With HSE06, we obtain for a two-dimensional crystal of Mo3S2SeTe3 (Cm, #8) (layer number N = 1) (remark: doubtful) an ionization energy of 5.83 eV.
With N12-SX, we obtain for the (11-20) surface of Na2CdSTe (P3m1) (4.6 Å film) an ionization energy of 4.75 eV.